r²SCAN gives a single silver impurity atom in dimolybdenum carbide (Mo2C) (#162) (remark: it replaces Mo; with a chemical potential of -0.02 eV for the replaced atom) a solution energy E_sol (elemental solute reference) of 2.49 eV.